Simulation summary

With rVV10, we obtain for Hf3Se3S2Te (P1, No. 1) (remark: without LO-TO splitting) a top zone-centre optical mode of 290 1/cm. With RPA@PBEsol, we obtain for CrCo3 (Pm-3m, No. 221) (remark: doubtful: it includes the strain energy of another functional's geometry) a ΔEf of 0.13 eV atom⁻¹. With MACE-MPA-0 (machine-learned potential), we obtain for Zn3SSe2 (P3m1, No. 156) a cell volume per atom of 22.6 Å³/atom. With PET-MAD-S 1.6 (machine-learned potential), we obtain for Na2PbS2 (P-3m1, No. 164) a cell volume per atom of 24.4 Å³/atom. Calculations on BaNi3Li2 (P6/mmm) (on the lattice of BaNi3Zn2) with rev-vdW-DF2 yield a net spin moment of 0.00 μB per atom. With OFR2, we obtain for BaMg6Al2 (P4/mmm) a ΔEf of -0.10 eV atom⁻¹. With r2SCAN+SOC, we obtain for CaSn4Se3S2 (Cm) (remark: doubtful: it includes the strain energy of another functional's geometry) a ΔEf of -0.78 eV atom⁻¹. Calculations on Pd5InGe (P4/mmm, No. 123) with optB88-vdW yield a near-Fermi-level density of states (DOS, window half-width ≈ 0.2 eV) of 0.312 states/eV per atom. Calculations on Na2YAgIBr5 (P1, No. 1) with HSE06 yield a G_Hill of 4.68 GPa, a Hill-averaged Young's modulus of 12.46 GPa, a maximum zone-centre vibrational frequency of the computational cell of 196.3 1/cm, a Poisson's ratio νH in the Hill approximation of 0.332, a longitudinal wave speed cL in a polycrystal of 2.217 km/s and an aggregate shear-wave velocity VS of 1.113 km/s. Calculations on InAl3As3P (P3m1, No. 156) with PET-OMat-S (machine-learned potential) yield a cell volume per atom of 24.2 Å³/atom. Calculations on Ca3PbS4 (P4/mmm) with HSE06 yield a calculated electronic band gap of 1.68 eV. Calculations on Zn5HgO6 (C2/m, No. 12) with PBEsol yield a ΔEf of -1.11 eV atom⁻¹.